DFT results

According to r2SCAN with a full core hole, an O atom (neighbours Zn at 1.96 Å (which has 4 O), In at 2.04 Å (4 O), In at 2.13 Å (6 O), Zn at 2.15 Å (3 O); 2.62 Å from the defect) at an O vacancy (charge 0; the missing O was bonded to 1 In, 1 Ga and 2 Zn; nearest metals Zn at 1.7 Å, Ga at 1.8 Å, Zn at 2.3 Å, In at 2.4 Å and Zn at 2.9 Å) in a-InGaZnO4 cooled at a rate of 3 × 10¹² K/s (1 eV smearing, energy calibration from the experimental ZnO peak position) (remark: not checked against measurements; a learned potential made the glass) has a X-ray absorption cross-section σ at O K-edge peak 1 of 4 of 0.97 Mb, an O K-edge XAS peak cross-section (peak 2 of 4) of 0.82 Mb, an O K-edge NEXAFS cross section at the 3rd of 4 maxima of 0.56 Mb and an O K-edge XAS peak cross-section (peak 4 of 4) of 0.36 Mb.